Simulation summary

At the rev-vdW-DF2 level, Te2Se (space group #160) shows a cell volume per atom of 30.9 Å³ per atom.